Simulation summary

At the r2SCAN+rVV10 level, TaAl$_{2}$ZnS$_{6}$ [Imma] shows a calculated band-gap energy of 0.1 eV.
At the r2SCAN+U+rVV10 level, IrTiF$_{5}$ [P-1] shows a calculated band-gap energy of 0.0 eV.
According to r2SCAN, GaBa$_{2}$Se$_{3}$ [C2] has a calculated band-gap energy of 2.3 eV.
At the HSEsol level, SmK$_{3}$Sb$_{2}$ [Ibam] (remark: 4f levels left out) shows a calculated band-gap energy of 1.7 eV.
At the r2SCAN0 level, BeLi$_{2}$Cl$_{4}$ [P-3m1] shows a calculated band-gap energy of 8.8 eV.
According to r2SCAN+U+rVV10, schafarzikite (FeSb$_{2}$O$_{4}$) has a calculated band-gap energy of 1.4 eV.
According to r2SCAN, Pd$_{11}$CoTi$_{3}$Sc [Amm2] has a calculated band-gap energy of 0.0 eV.
At the HSE06 level, TiAl$_{2}$Sr$_{2}$O$_{7}$ [P-42$_{1}$m] shows a calculated band-gap energy of 5.5 eV.
According to r2SCAN, Ru$_{2}$CaSe$_{5}$ [Pca2$_{1}$] has a calculated band-gap energy of 0.9 eV.
At the r2SCAN level, Au$_{4}$Cu$_{2}$O$_{3}$ [Amm2] shows a calculated band-gap energy of 0.0 eV.
According to r2SCAN, Ir$_{5}$Ta$_{2}$Si [P-4m2] has a calculated band-gap energy of 0.0 eV.
At the r2SCAN level, Mg2Zn2SiN4 [Cmc21] shows a calculated band-gap energy of 1.5 eV.
According to DD-r2SCANH with spin-orbit coupling, Zr$_{3}$Ca$_{5}$Ge$_{7}$TeO$_{28}$ [P2/m] has a calculated band-gap energy of 5.7 eV.
At the B3LYP level, Ti$_{3}$AlTbCa$_{3}$O$_{12}$ [Pc] (remark: 4f levels left out) shows a calculated band-gap energy of 4.6 eV.
According to HSE06, Cs3Mn3InAsF9 [C222] has a calculated band-gap energy of 2.7 eV.
According to HSE06, MnZn$_{15}$Ag$_{16}$F$_{48}$ [I4/mmm] has a calculated band-gap energy of 0.9 eV.
At the r2SCAN level, Ru$_{2}$Li$_{2}$Si$_{2}$B [I4/mmm] shows a calculated band-gap energy of 0.0 eV.
At the r2SCAN level, Ti3Ta4W3B8C4N2 [P-6m2] shows a calculated band-gap energy of 0.0 eV.
When Li3PO4 (γ, Pnma) is measured, the band gap is 8.0 eV (single crystal). According to r2SCAN, β-Li$_{3}$PO$_{4}$ [Pmn2$_{1}$] has a calculated band-gap energy of 6.8 eV.
According to r2SCAN, V4Mn3Ga [Im-3m] has a calculated band-gap energy of 0.0 eV.
At the HSE06 level, Tc$_{2}$As$_{3}$ [P-1] shows a calculated band-gap energy of 0.0 eV.
According to HSE06, HgMg$_{6}$O$_{8}$ [Fm-3m] has a calculated band-gap energy of 1.4 eV.
At the r2SCAN+U level, SrAcFePaO6 [Pc] shows a calculated band-gap energy of 2.0 eV.
At the HSE06 level, Cs$_{5}$CBr$_{4}$ [P-1] shows a calculated band-gap energy of 3.5 eV.
At the r2SCAN+rVV10 level, HfZrSn2O6 [P21/c] shows a calculated band-gap energy of 1.1 eV.
According to r2SCAN, GaY$_{2}$LaO$_{6}$ [Pna2$_{1}$] has a calculated band-gap energy of 4.0 eV.
At the r2SCAN+U level, LuTiO3 [Cc] shows a calculated band-gap energy of 1.5 eV.
At the G0W0 with spin-orbit coupling level, SiNBr [P2$_{1}$/c] shows a calculated band-gap energy of 6.7 eV.
At the HSE06 level, BMoO3 [R-3c] shows a calculated band-gap energy of 3.1 eV.
According to HSE06, AlIrO$_{6}$H$_{6}$ [P2$_{1}$] has a calculated band-gap energy of 4.7 eV.
At the r2SCAN level, Sr2LaO3 [P63/mmc] shows a calculated band-gap energy of 0.6 eV.
At the HSE06 level, pucherite (VBiO$_{4}$) shows a calculated band-gap energy of 3.7 eV.